Simulation summary

At the DFT-r2SCAN level, triclinic Cu3 Nb2 O8 (P-1) shows a shear modulus G of 54 GPa and a Young's modulus of elasticity of 140 GPa.
According to DFT-r2SCAN, tetragonal Ru2 Ti1 V2(107) surface (I4/mmm) has a vacuum work function of 4.3 eV.
At the DFT-HSE06 level, monoclinic Ga1 Ge2 Na1 Se6 (Cc) shows a computed smallest direct gap of 2.34 eV and a computed E<sub>g</sub>^SOC of 2.28 eV.
At the DFT-r2SCAN level, monoclinic Co1 N1 Ni7 Se15 (Cm) shows a shear modulus G of 47 GPa and a Young's modulus of elasticity of 117 GPa.
According to the study of adsorption in BEEF-vdW (on RPBE's structures), the (010) surface of Nb2NiSeS4 (Cmcm) has a BEEF-vdW ensemble spread of the H* binding energy of 0.12 eV.
According to DFT-r2SCAN, triclinic Ba3 O16 Rb5 Sb3 W1 (P1) has a ρ of 4.96 g/cm³, an energy relative to competing phases of 25 meV atom⁻¹ and an E<sub>coh</sub> per atom of 4.69 eV atom⁻¹.
At the DFT-r2SCAN level, tetragonal Al2 Bi1 Sb1 (I-42d) shows a total magnetic moment per atom of 0.0 Bohr magnetons per atom.
According to DFT-r2SCAN, monoclinic B2 Pd5(201) surface (C2/c) has a vacuum work function of 4.8 eV.